## rock-salt ScS
r²SCAN+rVV10 results
degree of elongation of the equilibrium particle shape: 1
Wulff shape flatness: 1
surface area fraction of the dominant form on the equilibrium crystal shape: 100 %
area-weighted mean surface energy from the Wulff construction: 0.774 J/m^2
5 nm particle formation energy: -2.024 eV/atom

## AlZr2N MAX phase(21-30) slab
r²SCAN results
surface formation energy: 1.86 J/m^2

## BaGe2O5 [Cmce]
HSE results
minimum vertical separation between the two lowest conduction bands near the CBM (HSE06, up to 5 eV): 0.58 eV

## Mg2Ga [P-62c], (10-10) surface
the study of adsorption in HSE06 (starting from r²SCAN's structures) results
chlorine adsorption energy calculated with the HSE06 hybrid functional: -2.102 eV

## Zn3TeSe2 [P3m1]
r²SCAN+rVV10 results
compression modulus: 61 GPa

## ZnIn2SnP4 [I-4]
the study of doping limits (r²SCAN, against HSE06's band edges) results
p-type doping limit relative to the valence band maximum: 0.36 eV
depth of the n-type pinning level below the bottom of the conduction band: 0.132 eV

## CuTbO2 [R-3m]
HSE results
remark: 4f levels left out
computed smallest direct gap: 3.96 eV

## Bi2TlAu2 [I4/mmm]
r²SCAN results
formation energy per atom: 0.06 eV/atom

## SnZr2Y(010) slab [Cmcm]
RPA, on RPBE's structures results
RPA adsorption energy of CO: -0.63 eV

## CdMgSi2P4 [I-4]
the study of doping limits (r²SCAN, against HSE06's band edges) results
depth of the n-type pinning level below the bottom of the conduction band: -0.207 eV
p-type doping limit relative to the valence band maximum: 0.25 eV

## MoSr3N4 [Pbca]
r²SCAN results
net magnetic moment μ: 0.00 μB per atom

## PbTe2 [I4/mcm], (112) surface
r²SCAN+rVV10 results
surface formation energy: 0.33 J/m^2

## HgCo15C16O48 [R-3]
r²SCAN+U results
ρ_calc: 4.45 g/cm3
decomposition energy ΔEd (compound minus competing phases): 5 meV atom⁻¹

## Na6GaAs3 [P-1]
r²SCAN+rVV10 results
computed band gap Eg: 1.16 eV

## C40 TaSi2(11-22) slab
r²SCAN results
surface formation energy: 2.29 J/m^2

## NaRbS2O7 [P-1]
r²SCAN results
energy of the self-trapped hole level above the valence band maximum: 2.82 eV
EST (hole): 1.247 eV

## Mo3Si4 [I4/mmm]
r²SCAN results
formation energy of the most stable exchange antisite pair: 3.81 eV

## ZnK2O2(110) slab [Ibam]
HSE06, as a correction to r²SCAN+rVV10 results
E_vac − E_VBM (HSE06): 2.72 eV
depth of the HSE06 conduction band minimum below the vacuum level: -1.10 eV

## Mg2GeO4(110) slab [Imma]
r²SCAN results
remark: may be polar
surface formation energy: 1.80 J/m^2

## Ca4As3 [Pbam]
r²SCAN+rVV10 results
formation energy per atom: -1.38 eV/atom

## BiCa2K3O6 [C2/m]
r²SCAN results
net magnetic moment μ: 0.00 μB per atom

## Ca8La8Mn7Fe8ZrO48 [P1]
HSE results
volume: 11.4 Å3/atom

## In8Cu7PbTe16 [I-4]
HSEsol results
net magnetic moment μ: 0.00 μB per atom

## NbZr5C6 [C2/m], H_i defect
r²SCAN results
net cell magnetic moment change ΔM for one added H atom: 0.00 Bohr magnetons
single-atom hydrogen binding energy in the host: -0.961 eV